Task: estimate the r2SCAN-D4//ωB97X-D3(BJ) result for the gas-phase dipolar dissociation e⁻ + PI → P⁺ + I⁻ + e⁻ (remark: not checked against measurements).
Answer: thermochemical threshold at 0 K 9.95 eV

Q: What does B2GP-PLYP-D3(BJ)//ωB97X-D3(BJ) give for the gas-phase DI channel e⁻ + H2S → 2e⁻ + SH⁺ + H (remark: not checked against measurements)?
A: The thermochemical threshold at 0 K is 14.02 eV.

Task: estimate the B2GP-PLYP-D3(BJ)//ωB97X-D3(BJ) result for the gas-phase DI channel e⁻ + PHF2 → 2e⁻ + PF2⁺ + H (remark: not checked against measurements).
Answer: thermochemical threshold at 0 K 11.93 eV

Q: What does r2SCAN-D4//ωB97X-D3(BJ) give for Au⁻ production from gas-phase AuBr by electron attachment with Br atom loss (remark: not checked against measurements; includes a large, rough spin-orbit shift)?
A: The thermochemical threshold at 0 K is 0.48 eV.

Task: estimate the ωB97M-V//ωB97X-D3(BJ) result for the gas-phase dissociative electron attachment e⁻ + SiEt(OMe) → SiEt + OCH3⁻ (remark: not checked against measurements).
Answer: thermochemical threshold at 0 K 3.25 eV

Task: estimate the ωB97M-V//ωB97X-D3(BJ) result for the gas-phase dissociative ionization e⁻ + Si(iBu)Cl3 → Si(iBu)Cl2 + Cl⁺ + 2 e⁻ (remark: not checked against measurements).
Answer: thermochemical threshold at 0 K 17.84 eV

Q: What does r2SCAN-D4//ωB97X-D3(BJ) give for the gas-phase dissociative ionization e⁻ + Hf(OMe)4(CO) → Hf(OMe)4⁺ + CO + 2 e⁻ (remark: not checked against measurements)?
A: The thermochemical threshold at 0 K is 8.87 eV.

Q: What does B2GP-PLYP-D3(BJ)//ωB97X-D3(BJ) give for electron attachment to an isolated MnO(OH) molecule with dissociation into neutral MnO and the OH⁻ anion (remark: not checked against measurements)?
A: The thermochemical threshold at 0 K is 2.13 eV.

Q: What does r2SCAN-D4//ωB97X-D3(BJ) give for the gas-phase dissociative ionization e⁻ + PCl2(NHtBu) → PCl2⁺ + NHtBu + 2 e⁻ (remark: not checked against measurements)?
A: The thermochemical threshold at 0 K is 11.72 eV.

Q: What does B2GP-PLYP-D3(BJ)//ωB97X-D3(BJ) give for the dipolar dissociation (DD) channel e⁻ + ZrCl4(CO) → Cl⁻ + [ZrCl3(CO)]⁺ + e⁻ (gas phase) (remark: not checked against measurements)?
A: The thermochemical threshold at 0 K is 8.21 eV.

Q: What does B2GP-PLYP-D3(BJ)//ωB97X-D3(BJ) give for the gas-phase dissociative ionization e⁻ + SiMe2(iPr) → SiMe(iPr) + CH3⁺ + 2 e⁻ (remark: not checked against measurements)?
A: The thermochemical threshold at 0 K is 12.48 eV.

Task: estimate the ωB97M-V//ωB97X-D3(BJ) result for the gas-phase dissociative ionization e⁻ + GaMe2(PH3) → GaMe(PH3) + CH3⁺ + 2 e⁻ (remark: not checked against measurements).
Answer: thermochemical threshold at 0 K 11.22 eV